PtGeO (Pca2$_1$) by MACE-MPA-0 (machine-learned potential) -> Hill shear modulus 43.36 GPa, Hill-averaged Young's modulus 116.3 GPa, isotropic Poisson ratio (VRH) 0.342, longitudinal wave velocity of the polycrystalline aggregate 4.090 km s⁻¹, polycrystalline shear wave velocity 2.006 km s⁻¹, Debye temperature Θ$_D$ from the average sound velocity 274.6 K
VCu$_2$ (Cmcm) by MACE-MPA-0 (machine-learned potential) -> Hill shear modulus 49.81 GPa, Hill-averaged Young's modulus 133.6 GPa, highest Gamma-point phonon wavenumber of the calculated cell 225.1 1/cm, isotropic Poisson ratio (VRH) 0.341, longitudinal wave velocity of the polycrystalline aggregate 5.113 km s⁻¹, polycrystalline shear wave velocity 2.514 km s⁻¹
AgCuHgSnSe$_4$ (Ama2) by SevenNet-0 (machine-learned potential) -> Hill shear modulus 6.27 GPa, Hill-averaged Young's modulus 17.85 GPa, highest Gamma-point phonon wavenumber of the calculated cell 211.0 1/cm, E − E(I$\bar{4}$ ordering) 27.83 meV per atom, isotropic Poisson ratio (VRH) 0.423, longitudinal wave velocity of the polycrystalline aggregate 2.766 km s⁻¹
Rb$_2$LiAuH$_6$ (I4/mmm) by PBEsol -> Hill shear modulus 11.86 GPa, Hill-averaged Young's modulus 28.48 GPa, C$_{11}$ 33.06 GPa, C$_{12}$ 5.60 GPa, C$_{13}$ 10.17 GPa
In$_2$Au$_4$SbBi (Cmme) by PET-MAD-S 1.6 (machine-learned potential) -> Hill shear modulus 10.72 GPa, Hill-averaged Young's modulus 30.74 GPa, highest Gamma-point phonon wavenumber of the calculated cell 140.4 1/cm, E − E(Fmmm ordering) -0.335 meV per atom, isotropic Poisson ratio (VRH) 0.434, longitudinal wave velocity of the polycrystalline aggregate 2.779 km s⁻¹
Mg$_4$Sc$_2$N (I4/mmm) by PET-OMat-S (machine-learned potential) -> Hill shear modulus 31.74 GPa, Hill-averaged Young's modulus 79.52 GPa, C$_{11}$ 89.18 GPa, C$_{12}$ 55.54 GPa, C$_{13}$ 28.79 GPa, C$_{33}$ 83.23 GPa
Ir$_3$Pt$_9$Al$_4$ (Amm2) by SevenNet-l3i5 (machine-learned potential) -> Hill shear modulus 73.78 GPa, Hill-averaged Young's modulus 200.7 GPa, isotropic Poisson ratio (VRH) 0.360, longitudinal wave velocity of the polycrystalline aggregate 4.451 km s⁻¹, polycrystalline shear wave velocity 2.082 km s⁻¹, Debye temperature Θ$_D$ from the average sound velocity 283.7 K
Y$_2$SnN (P6$_3$/mmc) by PET-MAD-S 1.6 (machine-learned potential) -> Hill shear modulus 56.94 GPa, Hill-averaged Young's modulus 142.3 GPa, C$_{11}$ 158.0 GPa, C$_{12}$ 62.78 GPa, C$_{13}$ 54.35 GPa, C$_{33}$ 197.8 GPa
ZnTe (P6$_4$22) by SevenNet-l3i5 (machine-learned potential) -> Hill shear modulus 19.59 GPa, Hill-averaged Young's modulus 51.91 GPa, C$_{11}$ 73.37 GPa, C$_{12}$ 32.25 GPa, C$_{13}$ 39.24 GPa, C$_{33}$ 76.57 GPa [lab value: ZnTe (F-43m): shear modulus 23.5 GPa, Young's modulus 61.1 GPa]
W$_3$Cu$_2$Al$_4$ (C2/m) by PET-OMAD-S (machine-learned potential) -> Hill shear modulus 76.99 GPa, Hill-averaged Young's modulus 201.8 GPa, isotropic Poisson ratio (VRH) 0.310, longitudinal wave velocity of the polycrystalline aggregate 5.230 km s⁻¹, polycrystalline shear wave velocity 2.743 km s⁻¹, Debye temperature Θ$_D$ from the average sound velocity 377.4 K
CrSeO6 (P4/mmm) by CHGNet 0.3.0 (machine-learned potential) -> Hill shear modulus 65.61 GPa, Hill-averaged Young's modulus 162.5 GPa, C$_{11}$ 297.4 GPa, C$_{12}$ 24.84 GPa, C$_{13}$ -2.90 GPa, C$_{33}$ 298.6 GPa
CaWSe$_4$ (P2/c) by PET-MAD-S 1.6 (machine-learned potential) -> Hill shear modulus 20.28 GPa, Hill-averaged Young's modulus 53.17 GPa, isotropic Poisson ratio (VRH) 0.311, longitudinal wave velocity of the polycrystalline aggregate 3.532 km s⁻¹, polycrystalline shear wave velocity 1.850 km s⁻¹, Debye temperature Θ$_D$ from the average sound velocity 210.1 K
MgLi$_2$GeS$_4$ (I$\bar{4}$2m), lattice fixed to that of MgLi$_2$SnS$_4$ by MACE-MPA-0 (machine-learned potential) -> Hill shear modulus 19.14 GPa, Hill-averaged Young's modulus 46.97 GPa, C$_{11}$ 52.06 GPa, C$_{12}$ 24.70 GPa, C$_{13}$ 18.08 GPa, C$_{33}$ 37.75 GPa
CaZnOS (P6$_3$mc) by PBEsol+D3(BJ) -> Hill shear modulus 40.22 GPa, Hill-averaged Young's modulus 104.8 GPa, C$_{11}$ 153.3 GPa, C$_{12}$ 71.28 GPa, C$_{13}$ 61.58 GPa
LiAgAlInS$_4$ (I$\bar{4}$) by PBEsol -> Hill shear modulus 18.97 GPa, Hill-averaged Young's modulus 50.88 GPa, C$_{11}$ 68.14 GPa, C$_{12}$ 44.50 GPa, C$_{13}$ 46.43 GPa
CoPd$_7$ (I4/mmm) by PET-OMat-S (machine-learned potential) -> Hill shear modulus 53.10 GPa, Hill-averaged Young's modulus 143.1 GPa, C$_{11}$ 194.5 GPa, C$_{12}$ 136.2 GPa, C$_{13}$ 138.1 GPa, C$_{33}$ 194.5 GPa
RbCrSe$_2$O$_8$ (P$\bar{3}$) by PET-OMat-S (machine-learned potential) -> Hill shear modulus 18.61 GPa, Hill-averaged Young's modulus 44.36 GPa, C$_{11}$ 64.90 GPa, C$_{12}$ 9.67 GPa, C$_{13}$ 13.83 GPa, C$_{33}$ 27.10 GPa
ordered Sn$_{0.1}$Ge$_{0.3}$Si$_{0.6}$ (I$\bar{4}$m2) by PET-OMAD-S (machine-learned potential) -> Hill shear modulus 40.49 GPa, Hill-averaged Young's modulus 102.8 GPa, C$_{11}$ 136.2 GPa, C$_{12}$ 31.98 GPa, C$_{13}$ 54.37 GPa, C$_{33}$ 113.5 GPa
Hg$_5$ZnS$_2$Te$_4$ (Cm) by Stillinger-Weber (force field) -> Hill shear modulus 16.95 GPa, Hill-averaged Young's modulus 45.88 GPa, isotropic Poisson ratio (VRH) 0.353, longitudinal wave velocity of the polycrystalline aggregate 3.119 km s⁻¹, polycrystalline shear wave velocity 1.486 km s⁻¹, Debye temperature Θ$_D$ from the average sound velocity 160.8 K
ScPt$_2$Au (P4/mmm) by PET-OMAD-S (machine-learned potential) -> Hill shear modulus 83.06 GPa, Hill-averaged Young's modulus 216.6 GPa, C$_{11}$ 266.4 GPa, C$_{12}$ 137.3 GPa, C$_{13}$ 144.2 GPa, C$_{33}$ 274.7 GPa
BaCo$_2$Ga$_5$ (Immm) by SevenNet-l3i5 (machine-learned potential) -> Hill shear modulus 23.40 GPa, Hill-averaged Young's modulus 61.65 GPa, isotropic Poisson ratio (VRH) 0.317, longitudinal wave velocity of the polycrystalline aggregate 3.610 km s⁻¹, polycrystalline shear wave velocity 1.867 km s⁻¹, Debye temperature Θ$_D$ from the average sound velocity 234.6 K
TaCo$_4$Cu (F$\bar{4}$3m) by EAM (force field) -> Hill shear modulus 64.55 GPa, Hill-averaged Young's modulus 171.8 GPa, C$_{11}$ 232.0 GPa, C$_{12}$ 137.5 GPa, C$_{44}$ 79.52 GPa, isotropic Poisson ratio (VRH) 0.331
ordered Cd$_{0.2}$Zn$_{0.8}$Se$_{0.6}$Te$_{0.4}$ (Cm) by r²SCAN -> Hill shear modulus 24.27 GPa, Hill-averaged Young's modulus 63.49 GPa, isotropic Poisson ratio (VRH) 0.308, longitudinal wave velocity of the polycrystalline aggregate 3.982 km s⁻¹, polycrystalline shear wave velocity 2.097 km s⁻¹
ZnAl2GeO6 (P-3m1) by rev-vdW-DF2 -> Hill shear modulus 50.36 GPa, Hill-averaged Young's modulus 126.2 GPa, C$_{11}$ 283.2 GPa, C$_{12}$ 110.5 GPa, C$_{13}$ 36.28 GPa, C$_{33}$ 63.73 GPa
Cr$_3$Se$_4$ (R$\bar{3}$) by MACE-MPA-0 (machine-learned potential) -> Hill shear modulus 17.17 GPa, Hill-averaged Young's modulus 40.61 GPa, C$_{11}$ 40.98 GPa, C$_{12}$ 5.60 GPa, C$_{13}$ 14.16 GPa, C$_{33}$ 43.84 GPa
AgGaGeSe$_4$ (I$\bar{4}$) by MACE-MPA-0 (machine-learned potential) -> Hill shear modulus 15.44 GPa, Hill-averaged Young's modulus 39.59 GPa, C$_{11}$ 42.36 GPa, C$_{12}$ 20.32 GPa, C$_{13}$ 26.21 GPa, C$_{33}$ 43.37 GPa
Co$_2$Pt$_3$ (R$\bar{3}$m) by PET-OMat-S (machine-learned potential) -> Hill shear modulus 73.23 GPa, Hill-averaged Young's modulus 197.7 GPa, C$_{11}$ 371.9 GPa, C$_{12}$ 165.2 GPa, C$_{13}$ 148.9 GPa, C$_{33}$ 317.5 GPa
Pb3Mg3S2Se4 (Cm) by SevenNet-l3i5 (machine-learned potential) -> Hill shear modulus 6.15 GPa, Hill-averaged Young's modulus 17.21 GPa, isotropic Poisson ratio (VRH) 0.400, longitudinal wave velocity of the polycrystalline aggregate 2.784 km s⁻¹, polycrystalline shear wave velocity 1.139 km s⁻¹, Debye temperature Θ$_D$ from the average sound velocity 121.7 K
ordered In$_{0.8}$Al$_{0.2}$P$_{0.8}$Sb$_{0.2}$ (Imm2) by SevenNet-l3i5 (machine-learned potential) -> Hill shear modulus 29.48 GPa, Hill-averaged Young's modulus 75.81 GPa, isotropic Poisson ratio (VRH) 0.286, hardness (Vickers, empirical estimate) 4.451 GPa, longitudinal wave velocity of the polycrystalline aggregate 4.676 km s⁻¹, polycrystalline shear wave velocity 2.560 km s⁻¹
Ba$_2$SBr$_2$ (R$\bar{3}$m), lattice fixed to that of Pb$_2$SBr$_2$ by LDA -> Hill shear modulus 16.63 GPa, Hill-averaged Young's modulus 46.26 GPa, C$_{11}$ 91.98 GPa, C$_{12}$ 47.17 GPa, C$_{13}$ 67.69 GPa
Nb6GaPt (Pm-3) by SevenNet-0 (machine-learned potential) -> Hill shear modulus 47.12 GPa, Hill-averaged Young's modulus 129.8 GPa, C$_{11}$ 262.9 GPa, C$_{12}$ 133.7 GPa, C$_{44}$ 38.06 GPa, isotropic Poisson ratio (VRH) 0.378
VMoB2 (Amm2) by PET-OMat-S (machine-learned potential) -> Hill shear modulus 201.4 GPa, Hill-averaged Young's modulus 487.8 GPa, isotropic Poisson ratio (VRH) 0.211, longitudinal wave velocity of the polycrystalline aggregate 8.753 km s⁻¹, polycrystalline shear wave velocity 5.296 km s⁻¹, Debye temperature Θ$_D$ from the average sound velocity 816.0 K